Calculated properties

Q: What does vdW-DF2 give for MoF6 on clean Al(111) (not dissociated, surface concentration 0.91E14 cm-2) (remark: at best metastable, as a reacted form is lower in r2SCAN+rVV10)?
A: The shortest bond from adsorbate F to surface Al is 1.80 Å.

Task: estimate the rev-vdW-DF2 result for the F adatom on Al/Rh-terminated RhAl(110) at an initial Cl coverage of 3.0 nm⁻² (supercell area of 1.01 nm²).
Answer: shortest F–Al bond length between adsorbate and surface 1.71 Å